Computed values

According to r2SCAN, Ga on Si's site next to interstitial H in α-quartz SiO2 (space group P3221) (charge 0, C1 symmetry, local vibrational mode: the only one, mainly a stretch of O-H) has a Δω<sub>harm</sub> (H→D at the defect) of -958.0 cm^-1, a harmonic H/D frequency ratio with the defect's H replaced by D of 1.373 and a harmonic wavenumber shift Δν for ¹⁸O-for-¹⁶O substitution at one oxygen atom 0.98 Å from the defect's hydrogen of -11.5 cm^-1.
At the r2SCAN level, C on O's site in monoclinic HfO2 (space group P21/c) (charge +4, at a 3-fold site of O, C1 symmetry, local vibrational mode: the 2nd highest of 3, mainly a stretch of O-C) (remark: its lab check passed, but had no case like this) shows a Δω<sub>harm</sub> (¹²C→¹³C at defect C) of -30.8 cm^-1 and a harmonic wavenumber shift Δν for ¹⁸O-for-¹⁶O substitution at one oxygen atom 1.33 Å from the defect's carbon of -17.8 cm^-1.
According to r2SCAN, interstitial hydrogen adjacent to interstitial oxygen in 4H-SiC (space group P6<sub>3</sub>mc, hexagonal) (4H polytype, charge +1, Cs symmetry, local vibrational mode: the 2nd highest of 7, a bend or wag of H across its bond to C) has a change in harmonic vibrational frequency upon ¹⁸O labeling of the ¹⁶O atom of the defect of -3.9 cm^-1 and a ¹²C→¹³C isotope shift of the harmonic frequency for one C atom 1.09 Å from the defect's H of -1.8 cm^-1.
According to r2SCAN, a substitutional nitrogen impurity adjacent to interstitial fluorine in Si (charge 0, C1 but nearly Cs symmetry, local vibrational mode: the 3rd highest of 3) has a harmonic wavenumber shift Δν for ¹⁵N-for-¹⁴N substitution at the defect's nitrogen atom of -17.6 cm^-1 and a change in harmonic wavenumber when one silicon-28 atom 1.84 Å from the defect's nitrogen is replaced by silicon-30 of -2.5 cm^-1.